DFT results

Formula & System & Method & Remark & Oxygen K-edge photoabsorption cross section at peak 1 of 2 [Mb] & Peak absorption cross section at the oxygen K edge (2nd peak out of 2) [Mb] \\
\hline
amorphous InGaZnO4 & O atom (of a hydroxyl; neighbours Zn at 2.00 Å (which has 4 O), In at 2.17 Å (5 O); H at 0.970 Å; 0.97 Å from the defect) at interstitial H (charge +1; as a hydroxyl; nearest metals Zn at 2.4 Å, Ga at 2.5 Å, In at 2.8 Å, In at 2.9 Å and Zn at 2.9 Å), 1 eV broadening, energy scale calibrated to ZnO's measured peak & r2SCAN with a full core hole & not checked against measurements; a learned potential made the glass; includes a lasting rearrangement of the glass & 1.23 & 0.50 \\